Computed values

compound & case & method & remark & quadrupole coupling C_Q of ¹⁷O [MHz] \\
\hline
amorphous InGaZnO4 of low density (4.75 g/cm³) & O atom (bonded to 1 In and 3 Zn; 2.96 Å from the defect) at interstitial H (charge -1; as a hydroxyl; nearest metals Zn at 2.4 Å, In at 2.5 Å, Zn at 2.5 Å, Zn at 2.9 Å and Ga at 3.1 Å) & HSE06 on r2SCAN geometries & such values missed their lab check; a learned potential made the glass; metals trap two of the electrons, and in HSE06 such forms are almost never as stable as charge +1 & -1.64 \\